DFT results

Formula & Symmetry & Case & Method & Remark & Result \\
\hline
trigonal In$_5$AlN$_3$As$_3$ & P3m1 & - & PBEsol & - & density of states within about 0.4 eV of the Fermi level 0.203 states/eV per atom \\
tetragonal Ba$_2$Nb$_5$O$_9$ & P4/mmm & (100) plane strained biaxially by +2.25%, remaining dimensions unchanged & r²SCAN & - & density of states within about 0.4 eV of the Fermi level 0.181 states/eV per atom; energy relative to the unstrained cell 18.12 meV/atom; mean in-plane stress, positive in tension 9.042 GPa \\
rhombohedral Mg$_2$GdNi$_9$ & R-3m & - & MS-B86bl & - & density of states within about 0.4 eV of the Fermi level 0.925 states/eV per atom; spin polarisation near the Fermi level -30.20 %; largest spin moment on one atom 6.827 μB \\
tetragonal LiMgPdSn & P-42m & - & rev-vdW-DF2 & - & density of states within about 0.4 eV of the Fermi level 0.279 states/eV per atom \\
CrPd8 & I4/mmm & spins alternating (001) planes & HSE06 & - & density of states within about 0.4 eV of the Fermi level 0.714 states/eV per atom; largest spin moment on one atom 3.490 μB \\
triclinic CuWO$_4$ & - & -1.2% biaxial strain parallel to (001) & MS-PBEl & - & density of states within about 0.4 eV of the Fermi level 0.347 states/eV per atom \\
orthorhombic Ti$_2$NbNi$_3$Cu$_3$Al$_3$ & Imm2 & under an applied pressure of 20 GPa & HSE06 & - & density of states within about 0.4 eV of the Fermi level 0.200 states/eV per atom \\
trigonal TaMoFe$_4$ & P-3m1 & +2.4% biaxial strain parallel to (0001) & PBEsol & doubtful & density of states within about 0.4 eV of the Fermi level 1.282 states/eV per atom; spin polarisation near the Fermi level -5.22 %; largest spin moment on one atom 1.341 μB; energy relative to the unstrained cell 16.72 meV/atom; mean in-plane stress, positive in tension 9.237 GPa \\
triclinic Au$_4$Ag$_3$CdIn & P-1 & P-1-ordered, unlike-pair fraction 67% & r²SCAN & - & density of states within about 0.4 eV of the Fermi level 0.273 states/eV per atom; energy relative to the Cm order -0.415 meV/atom \\
orthorhombic Fe$_{12}$GaGe$_3$ & Imm2 & spin-polarized, FM & SOGGA & - & density of states within about 0.4 eV of the Fermi level 0.816 states/eV per atom; spin polarisation near the Fermi level -18.27 %; largest spin moment on one atom 2.106 μB \\
La2CoIr3B4C2 & P42/mcm & - & BEEF-vdW & - & density of states within about 0.4 eV of the Fermi level 0.564 states/eV per atom \\
monoclinic VSn$_3$S$_2$Se$_6$ & P2/m & - & rMGGAC & doubtful: the run may have ended in a false, metastable or unconverged electronic or spin state & density of states within about 0.4 eV of the Fermi level 0.373 states/eV per atom; spin polarisation near the Fermi level 59.23 %; largest spin moment on one atom 1.552 μB \\
orthorhombic Pd$_5$AuCu$_8$ & Amm2 & under an applied pressure of 5 GPa & optB88-vdW & - & density of states within about 0.4 eV of the Fermi level 0.399 states/eV per atom \\
hexagonal Mn$_2$Co$_3$Si & P6$_3$/mmc & in the unit cell of Ti$_2$Co$_3$Si & optB86b-vdW & - & density of states within about 0.4 eV of the Fermi level 1.176 states/eV per atom; spin polarisation near the Fermi level -27.98 %; largest spin moment on one atom 3.278 μB \\
orthorhombic SrCuZnAs$_2$ & F222 & F222 site ordering & PBEsol & - & density of states within about 0.4 eV of the Fermi level 0.341 states/eV per atom; energy relative to the I-4m2 order -0.200 meV/atom \\
orthorhombic ZrTaMo$_2$S$_8$ & Pmm2 & (010) plane strained biaxially by +2%, remaining dimensions unchanged & r2SCAN+rVV10 & - & density of states within about 0.4 eV of the Fermi level 0.491 states/eV per atom; energy relative to the unstrained cell 11.05 meV/atom; mean in-plane stress, positive in tension 4.565 GPa \\